Calculated properties

[LDA] YB2C [Pbam], (100) surface, 6.7 Å film: work function = 2.93 eV
[LDA] hexagonal Zn₆La₂Ge₃(101̄0) [#189], 13.2 Å thin film: work function = 3.37 eV
[vdW-DF3-opt2] Pt2Pd3Cu [P4/mmm], (110) surface, 5.8 Å film: work function = 5.53 eV
[r2SCAN] tetragonal Mo₃Nb₂Ti(110) [#123], 4.5 Å thin film: work function = 4.50 eV
[HLE17] hexagonal Al₄MgSr(101̄0) [#191], 16.1 Å thin film: work function = 4.67 eV
[rVV10] monoclinic SnTaZrSe₆ [#8], 2D sheet, 1-layer (remark: doubtful): work function = 5.48 eV
[HSE06] TaHf₂S₃Te₃, 2D sheet (remark: doubtful): work function = 4.65 eV
[vdW-DF-C09] ordered Sr₀.₅Ca₀.₅Ga, (010)-oriented slab, approximately 8 Å thick, indexed in the ordered unit cell, with Cd on the outermost Ca sites (remark: doubtful): work function = 2.92 eV
[PBEsol] rhombohedral AlZn₂PdY₄(101̄0) [#166], 5.7 Å thin film: work function = 3.27 eV
[HSE06] CaY4Rh5 [P4/mmm], (110) surface, 7.2 Å film: work function = 3.67 eV
[SCAN+rVV10] monoclinic NbK₂Cl₂Br₄(110) [#12], 11.7 Å thin film: work function = 4.34 eV
[TM] Y3Au2Ag3 [P-62m], (10-10) surface, 12.8 Å film: work function = 3.55 eV
[WC] Zn₅Co₆Hf, (010)-oriented slab, t_film ≈ 12 Å, surface ∥ parent {110}_cubic, outermost Zn → In (remark: doubtful): work function = 4.38 eV
[optB88-vdW] TaMoS2Se2 [Pmc21], sheet, 1 layer (remark: doubtful): work function = 5.90 eV
[HSE06] hexagonal ZnLaSi(112̄0) [#187], 16.7 Å thin film: work function = 3.40 eV
[HSEsol+SOC] tetragonal PtIr₂(100) [#139], 9.6 Å thin film: work function = 5.11 eV
[HSE03] orthorhombic AgCeSi₂(001) [#63], 8.3 Å thin film (remark: doubtful): work function = 3.85 eV
[N12] Bi₄CuAu₅, (110)-oriented slab, slab thickness of about 12 Å: work function = 3.95 eV
[PBEsol] AgCu9 [P4/m], (110) surface, 12.2 Å film: work function = 4.42 eV
[HLE16] orthorhombic PtRb₂As₂(100) [#63], 9.9 Å thin film: work function = 2.73 eV
[PBEsol] AuSn2Bi [R-3m], (11-20) surface, 8.5 Å film: work function = 4.23 eV
[AM05] Rh2Pt [Pnma], (100) surface, 5.4 Å film: work function = 4.73 eV
[SOGGA] tetragonal Au₄Nb(101) [#139], 11.4 Å thin film: work function = 4.83 eV
[HSE06] tetragonal Nb₂TaAs(110) [#82], 14.5 Å thin film: work function = 3.73 eV
[optB86b-vdW] hexagonal Zn₃Mo(0001) [#194], 15.5 Å thin film: work function = 4.62 eV
[PBEsol] Mn2CoO6, neutral O vacancy (next to 1 Co and 2 Mn) in a sheet, 27-atom cell (remark: not the ground state; doubtful): work function = 7.09 eV
[HSE06] LaMg₂As₂, (101̄1)-oriented slab, thickness t ≈ 10 Å (ordered-cell indices): work function = 4.47 eV
[r2SCAN] rhombohedral AlZn₂PtY₄(112̄0) [#166], 12.4 Å thin film: work function = 3.59 eV
[r2SCAN] tetragonal Mo₄VGe₃(101) [#140], 4.3 Å thin film: work function = 4.45 eV
[PBEsol] tetragonal Pb₂AlHf₅(101) [#140], 12.3 Å thin film: work function = 3.82 eV
[HSE06] rhombohedral NiSr₈Ba₆(112̄0) [#148], 11.3 Å thin film: work function = 2.36 eV
[r2SCAN] rhombohedral AgPt₄(101̄1) [#166], 4.8 Å thin film: work function = 5.59 eV